Computed values

## magnesium hafnium oxide (MgHfO$_{3}$) [R$\bar{3}$, no. 148]
WC results
theoretical energy gap: 5.07 eV

## ordered In$_{0.2}$Ga$_{0.8}$As [Cm, no. 8], (010) slab, film thickness 6.1 Å
r2SCAN+D3(BJ) results
theoretical energy gap: 0.59 eV
experiment: In0.2Ga0.8As (alloy, F-43m): band gap 1.13 eV (film, 300 K, direct, epitaxial single crystal on (100) GaAs, n = 1e17 to 1e18 cm-3, electroreflectance)

## V-Ru-Ag compound VRuAg$_{2}$ [P4/nmm, no. 129]
DFT-HSE06 results
theoretical energy gap: 0.00 eV

## Cu3NiAl4 [P4/mmm]
DFT-r2SCAN results
theoretical energy gap: 0.00 eV

## Sb4STe5 [Cm]
GW (G0W0 from r2SCAN) results
theoretical energy gap: 0.34 eV

## Sr$_{2}$NiO$_{3}$Cl [P4/nmm, no. 129], (100) slab, film thickness 3.8 Å
DFT-HSE06 results
remark: doubtful
theoretical energy gap: 0.97 eV

## strontium lead tin oxide (Sr$_{2}$PbSnO$_{6}$) [P2$_{1}$/c, no. 14], (010) slab, film thickness 8.8 Å
DFT-HSE06 results
theoretical energy gap: 2.23 eV

## MgFeNi2C [P4/mmm]
DFT (LDA) results
theoretical energy gap: 0.00 eV